r2SCAN+rVV10 with HSE06 band edges run on Fm-3m PbSe(110) on R3m GeTe(11-20), fit 2 finished: valence offset (film less substrate) = -0.289 eV, conduction offset (film less substrate) = -0.684 eV
r2SCAN+rVV10 with HSE06 band edges run on Ia-3 Mg3P2(110) on F-43m SiC(110) finished: valence offset (film less substrate) = 0.0766 eV, conduction offset (film less substrate) = 0.0840 eV
r2SCAN+rVV10 with HSE06 band edges run on ZnS(111)B (F-43m) on top of GaSe(0001) (P63/mmc), fit 2 finished: valence offset (film less substrate) = 0.00941 eV, conduction offset (film less substrate) = 1.62 eV
r2SCAN+rVV10 with HSE06 band edges run on SnS2(0001) (P-3m1) on top of GaN(0001)A (P63mc) finished: valence offset (film less substrate) = 0.662 eV, conduction offset (film less substrate) = -0.255 eV
r2SCAN+rVV10 with HSE06 band edges run on CuI(110) (F-43m) on top of AlInN2(100) (Pmc21) [wurtzite (11-20)] finished: valence offset (film less substrate) = 1.22 eV, conduction offset (film less substrate) = 1.26 eV
r2SCAN+rVV10 with HSE06 band edges run on InSb(110) (F-43m) on top of CdTe(110) (F-43m) finished: valence offset (film less substrate) = 0.735 eV, conduction offset (film less substrate) = -0.467 eV; vs experimental value: the interface of InSb with CdTe: valence band offset = 0.87 eV (InSb's edge is the higher)
r2SCAN+rVV10 with HSE06 band edges run on Li3PO4(100) (Pnma) on top of MgSiN2(120) (Pna21) finished: valence offset (film less substrate) = -3.05 eV, conduction offset (film less substrate) = -0.671 eV
r2SCAN+rVV10 with HSE06 band edges run on InSe(0001) (P63/mmc) on top of AgScSe2(0001) (P-3m1) finished: valence offset (film less substrate) = -1.51 eV, conduction offset (film less substrate) = -1.74 eV
r2SCAN+rVV10 with HSE06 band edges run on SnSe2(0001) (P-3m1) on top of Ag2ZnSiS4(010) (Pc) finished: valence offset (film less substrate) = -0.0376 eV, conduction offset (film less substrate) = -1.75 eV
r2SCAN+rVV10 with HSE06 band edges run on MgGeAs2(110) (I-42d) on top of Bi2Al4O9(100) (Pbam) finished: valence offset (film less substrate) = 1.75 eV, conduction offset (film less substrate) = -0.596 eV
r2SCAN+rVV10 with HSE06 band edges run on GeO2(100) (P42/mnm) on top of CsO(010) (Immm) finished: valence offset (film less substrate) = -3.07 eV, conduction offset (film less substrate) = -2.55 eV
r2SCAN+rVV10 with HSE06 band edges run on NaCl(100) (Fm-3m) on top of HfO2(111) (P21/c) finished: valence offset (film less substrate) = -0.613 eV, conduction offset (film less substrate) = 0.407 eV
r2SCAN+rVV10 with HSE06 band edges run on SiO2(001) (P41212) on top of MgCN2(01-12) (R-3m) finished: valence offset (film less substrate) = -1.69 eV, conduction offset (film less substrate) = 0.843 eV
r2SCAN+rVV10 with HSE06 band edges run on ZrO2(210) (Pca21) on top of BiO2(100) (C2/c) finished: valence offset (film less substrate) = -0.182 eV, conduction offset (film less substrate) = 3.01 eV
r2SCAN+rVV10 with HSE06 band edges run on CdCl2(0001) (R-3m) on top of CdTe(100) (F-43m), fit 2 finished: valence offset (film less substrate) = -3.72 eV, conduction offset (film less substrate) = -0.145 eV
r2SCAN+rVV10 with HSE06 band edges run on NaCl(100) (Fm-3m) on top of AlGaAs2(100) (P-4m2) [zincblende (110)], fit 2 finished: valence offset (film less substrate) = -3.80 eV, conduction offset (film less substrate) = 1.13 eV